Simulation summary

Formula  Space group  Theory  Total magnetic moment per atom [μ_B/atom]
MnFeCoNi5  No. 38  v2-sregTM  1.36